DFT results

r2SCAN+rVV10 gives Ag on Ga's site in GaAlSb2 [P-4m2] (an ordered alloy) a Bader charge of the Ag atom in charge state 0 of -0.13 e, a Bader charge of the Ag atom in charge state -1 of -0.14 e and a Bader charge of the Ag atom in charge state -2 of -0.15 e.